HISS run on tetragonal RuNi3Al4 (P4/mmm), (110) face, slab thickness = 10.4 Å finished: computed bandgap energy = 0.00 eV
HISS run on SrHI (P4/nmm), sheet, 1 layer finished: computed bandgap energy = 5.43 eV
HSEsol run on monoclinic Cu2CdGeSSe3 (Cm), (010) face, slab thickness = 4.0 Å finished: computed bandgap energy = 2.60 eV
DFT-PBEsol run on cubic TiRuCoAl (F-43m), (110) face, slab thickness = 6.3 Å finished: computed bandgap energy = 0.00 eV
HSEsol run on orthorhombic Cu2NiO3 (Pmmn), (010) face, slab thickness = 4.7 Å (remark: not the ground state) finished: computed bandgap energy = 0.00 eV
DFT-HSE06 run on orthorhombic Pt2CuAl (Pmmm) finished: computed bandgap energy = 0.00 eV
DFT-HSE06 run on monoclinic CaLaAgTe3 (P2_1/m), (001) face, slab thickness = 9.5 Å finished: computed bandgap energy = 1.52 eV
DFT-HSE06 run on Ba2MgP2 (Cmc21), (100) surface, 8.9 Å film finished: computed bandgap energy = 1.20 eV
DFT-r2SCAN run on hexagonal CaNi2Ga (P6_3/mmc), (10-10) face, slab thickness = 3.5 Å finished: computed bandgap energy = 0.00 eV
DFT-HSE06 run on tetragonal BaSr2CaMg4Co4Ga8 (I4/mmm) finished: computed bandgap energy = 0.00 eV
HSE12 run on Nb4VIr5 (P4/mmm), (110) surface, 4.0 Å film finished: computed bandgap energy = 0.00 eV
DFT-HSE06 run on CoNi2, (001) film, about 12 Å thick ({111} on the underlying cubic axes), with Cu for the outermost Ni finished: computed bandgap energy = 0.00 eV